FeIn(AsO4)2 (I-4m2) | r²SCAN+U | mean on site force constant (Fe): 140 N/m | mean on site force constant (In): 245 N/m | mean on site force constant (As): 758 N/m | mean on site force constant (O): 269 N/m